Calculated properties

Bi₂(SO₃)₂(SO₄) (space group C2/c), (010) surface plane | r²SCAN | ionization potential: 7.6 eV
PbCdF₆ (space group R-3), (01-12) surface plane | r²SCAN | ionization potential: 10.1 eV
Ruddlesden-Popper Ba₂ZrO₄ (space group I4/mmm), (001) surface plane | r²SCAN | ionization potential: 3.9 eV
enargite-type Cu₃PSe₄, (110) surface plane | r²SCAN | ionization potential: 4.8 eV
Rb₂Ti₄O₉ (space group C2/m), (100) surface plane | r2SCAN+U | ionization potential: 3.9 eV
Sr2ZnTeO6 (space group C2/m), (110) surface | r²SCAN | ionization potential: 5.2 eV
15R-ZnS, (11-20) surface plane | r2SCAN+rVV10 | ionization potential: 6.4 eV [measured: ZnS (phase not stated): ionisation energy 7.5 eV (photothreshold)]
Ba₅Y₈Mn₄O₂₁ (space group I4/m), (110) surface plane | r²SCAN | ionization potential: 2.4 eV